Simulation summary

BEEF-vdW gives the C_O defect in Zr4O (Pm-3m) (1-in-7 replacement) a density of states within about 0.4 eV of the Fermi level of 0.847 states/eV per atom.
MACE-MPA-0 (machine-learned potential) gives TiMn2Ga5 (I4/mmm) a shear modulus (Hill average) of 57.35 GPa, a Young's modulus (Hill average) of 146.0 GPa, an elastic constant C11 of 175.1 GPa, an elastic constant C12 of 80.92 GPa, an elastic constant C13 of 77.74 GPa and an elastic constant C33 of 145.6 GPa.
r2SCAN+rVV10 gives Ag7Cu2 (R-3) a density of states within about 0.2 eV of the Fermi level of 0.256 states/eV per atom.
r2SCAN+SOC gives the neutral Vac_Cu defect (site 4 of 4) in ordered Hf0.5Zr0.5Cu3 (Pmm2) (supercell of 32 atoms) a density of states within about 0.4 eV of the Fermi level of 0.488 states/eV per atom.
HSE06 predicts that the TiV2Ir(110) surface (Ama2) (7.8 Å slab) has a calculated band gap of 0.00 eV.
GW (G0W0@r2SCAN) gives Rb5CuO2Te (P4/mmm) a calculated band gap of 2.12 eV.
r2SCAN+D3(BJ) predicts that PtPdSeS3 (Cm) has a mean distance from S to its 3 nearest neighbours of 2.392 Å and a mean distance from Se to its 3 nearest neighbours of 2.484 Å.
LDA gives Ba3Mg2Zn (P4/mmm) a density of states within about 0.2 eV of the Fermi level of 0.775 states/eV per atom.
r2SCAN predicts that the Hf5Zn3(110) surface (P4/mmm) (6.8 Å slab) has a density of states within about 0.2 eV of the Fermi level of 0.812 states/eV per atom.
r2SCAN gives Zr6IrCu5 (Cmmm) a volume of 17.4 Å³ per atom.
PBEsol predicts that the PdAu3In3Sn3(11-20) surface (P3m1) (6.7 Å slab) has a surface energy of 0.81 J/m².
HSE12 predicts that Mo2CuAl9 (P312) has a density of states within about 0.4 eV of the Fermi level of 0.364 states/eV per atom.
HSE12 predicts that the neutral H_i defect in LaScGa2 (Fm-3m) (supercell of 32 atoms) has a density of states within about 0.4 eV of the Fermi level of 0.323 states/eV per atom.
HSE06 gives BaCaCdAs2 (Cmc21) a lattice constant a of 4.462 Å, a lattice constant b of 17.83 Å, a lattice constant c of 7.173 Å, a density of 5.116 g/cm³, a mean distance to the nearest neighbour of 2.892 Å and a shortest distance between two atoms of 2.696 Å.
HSE06 gives InAlS2 (Ima2) a calculated smallest direct gap of 2.247 eV and a hole mass (harmonic mean over directions) of 0.602 m_e.
r2SCAN gives the Pt_Cu defect in RuNi2Cu (Cm) (1-in-9 replacement) a lattice constant a of 4.451 Å, a lattice constant b of 2.569 Å, a lattice constant c of 8.436 Å, a mean distance from the doped site to its 12 nearest neighbours of 2.608 Å and a change in volume per atom of 0.944 %.